Compound; Symmetry; Case; Method; θ_D from the mean sound velocity [K]
Nb2TaVGe2; Immm; on the lattice of Zr2TaVGe2; DFT (r2SCAN); 317.4
Ba2AlTaO6; Fm-3m; -; DFT (PBEsol); 526.8
niobium gallium carbide; R3m; -; DFT (r2SCAN); 526.1
TaCoNiAl₅; Pmm2; -; DFT (r2SCAN); 503.8
GaAl₆NAs₆; Cm; -; MACE-MPA-0 (machine-learned potential); 341.9
Ta2ZnC; R-3m; -; DFT (PBEsol); 381.6
YFeTl5; I4/mmm; -; MACE-MPA-0 (machine-learned potential); 141.6
Ba₄Sn₂SO₇; C2/m; -; DFT (PBEsol); 319.8
Ni4Ag3In3; P2/m; -; DFT (r2SCAN); 243.3
TaTi₂Cr₄Mo; Pmmm; -; DFT (PBEsol); 344.8
Sr₅Bi₂OS; P4/mmm; -; DFT (r2SCAN); 243.8
Pd₈AgAu; P2/m; -; DFT (r2SCAN); 247.0
Al₂In₄SbPAs₄; Cm; -; MACE-MPA-0 (machine-learned potential); 248.5
Ga₅Al₃AsSb₇; Pmm2; -; PET-OMAD-S (machine-learned potential); 258.2
CaZnSi; P6̄m2; -; DFT (r2SCAN); 417.2
CoNiCu; P3m1; -; EAM (force field); 417.0